Simulation summary

single Cl-for-O substitution in an amorphous InGaZnO4 model obtained by cooling at 270 K ps⁻¹, per-site values, averaged | DD-PBE0 (remark: a learned potential made the glass; not checked against measurements) | Fermi level, counted upwards from the conduction band minimum, at which the ion takes two electrons and parts into a neutral O vacancy and a distant ion (charge +1): 0.01 eV
amorphous Ga2O3, O atom (bonded to 3 Ga at 1.86 to 1.94 Å) (the higher in coupling of 2 such), defect-free, quenched sample 6 | r2SCAN (remark: such values missed their lab check; a learned potential made the glass) | C_Q (e²qQ/h) of ¹⁷O: 6.08 MHz | quadrupole asymmetry parameter η: 0.17